Q: What does LDA give for Po4S5O3 in P-43m, cubic?
A: The calculated band gap is 0.00 eV.

Task: estimate the PBEsol result for Zn at the Ag position (site 2 of 5) in Sr-La-Ag compound SrLaAg10 in Pmmm, orthorhombic (1 of 20 replaced).
Answer: substitutional energy -0.13 eV

Task: estimate the SevenNet-l3i5 (machine-learned potential) result for CrTiCN in P4mm, tetragonal (remark: without LO-TO splitting).
Answer: highest Γ-point phonon frequency 863 cm-1

Task: estimate the HSE06 result for Cd5ZnTe6 (cadmium zinc telluride) in Pm, monoclinic.
Answer: calculated widest gap in the density of states around E_F 1.567 eV and calculated occupied-unoccupied gap 1.567 eV